Simulation summary

Y4Ni2Zn3 [P2/m] by r²SCAN → bulk modulus 67 GPa
V25O32 [C2] by r²SCAN → bulk modulus 178 GPa
chalcopyrite LiInS2, no spin by r²SCAN+rVV10 → bulk modulus 42 GPa
orthorhombic La2NiSn6 [Amm2, #38] by r²SCAN → bulk modulus 65 GPa
kyawthuite (BiSbO4) [C2/c] by r²SCAN → bulk modulus 99 GPa
tetragonal Zr2RhAu3 [P4mm, #99] by r²SCAN → bulk modulus 169 GPa
monoclinic Mg4CdO5 [C2/m, #12] by r²SCAN → bulk modulus 159 GPa
NdCoZn4 [P-6m2] by r²SCAN → bulk modulus 92 GPa
wadsleyite (Mg2SiO4) [Imma, #74] by r²SCAN → bulk modulus 172 GPa; vs lab value: bulk modulus = 174 GPa (beta)
chalcopyrite MgSiP2 [I-42d] by r²SCAN+rVV10 → bulk modulus 80 GPa
trigonal BaCa2P2 [P-3m1, #164] by r²SCAN+rVV10 → bulk modulus 44 GPa
zinc blende BP by r²SCAN+U+rVV10 → bulk modulus 171 GPa; vs lab value: bulk modulus = 173 GPa
orthorhombic Li3AgCl4 [Pmn21, #31] by r²SCAN → bulk modulus 27 GPa
Ho2CTe [P63/mmc] by r²SCAN+rVV10 → bulk modulus 99 GPa
rhombohedral Sc4P3Te [R-3m, #166] by r²SCAN → bulk modulus 92 GPa
orthorhombic Hf3Se [Cmcm, #63] by r²SCAN → bulk modulus 128 GPa
rhombohedral MgAl2Te2S2 [R-3m, #166] by r²SCAN+rVV10 → bulk modulus 32 GPa
rhombohedral Zr2Be17 [R-3m, #166] by r²SCAN → bulk modulus 130 GPa
cubic ScZr6N8 [Fm-3m, #225] by r²SCAN → bulk modulus 239 GPa
monoclinic CrF4 [C2/c, #15] by r²SCAN+U → bulk modulus 16 GPa
scheelite CaWO4 by r²SCAN → bulk modulus 84 GPa; vs lab value: bulk modulus = 76.5 GPa (scheelite, single crystal, 298 K, adiabatic)
monoclinic MgInF5 [C2/c, #15] by r²SCAN+rVV10 → bulk modulus 95 GPa
CaCu5-type YFe5 [P6/mmm, #191] by r²SCAN → bulk modulus 119 GPa
C15 ThIr2 by r²SCAN → bulk modulus 216 GPa
orthorhombic Sm2Ru3Ge5 [Ibam, #72] by r²SCAN+rVV10 → bulk modulus 152 GPa
orthorhombic SbO2(OH) [Fdd2, #43] by r²SCAN → bulk modulus 100 GPa
orthorhombic Ca3Ga5 [Cmcm, #63] by r²SCAN → bulk modulus 53 GPa
orthorhombic NaCaPO4 [Cmcm, #63] by r²SCAN → bulk modulus 87 GPa
cubic CaMo2O4 [Fd-3m, #227] by r²SCAN+U+rVV10 → bulk modulus 151 GPa
monoclinic Fe2InO4 [C2/m, #12] by r²SCAN → bulk modulus 171 GPa
triclinic AgMnF6 [P-1, #2] by r²SCAN+U → bulk modulus 34 GPa
monoclinic Li3Sc(BO3)2 [P21/c, #14] by r²SCAN → bulk modulus 99 GPa